polar orthorhombic (Pca21) Hf0.5Zr0.5O2 with Al on 6.25% of the cation sites and compensating vacancies on 1.56% of the O sites, (111) film at +1% biaxial strain, one quasi-random Hf15Zr15Al2O63 cell by r2SCAN+rVV10 → Al effective coordination number 5.1, mean bond distance of Al to its bonded neighbours 1.914 Å, Hf effective coordination number 6.5, mean bond distance of Hf to its bonded neighbours 2.128 Å, Zr effective coordination number 6.5, mean bond distance of Zr to its bonded neighbours 2.138 Å
zinc blende Al0.83Sc0.17N with Gd on 8.33% of the cation sites, stress-free, one quasi-random Al36Sc8Gd4N48 cell by r2SCAN+rVV10 → Al effective coordination number 4.0, mean bond distance of Al to its bonded neighbours 1.911 Å, Sc effective coordination number 4.0, mean bond distance of Sc to its bonded neighbours 2.072 Å, Gd effective coordination number 4.0, mean bond distance of Gd to its bonded neighbours 2.225 Å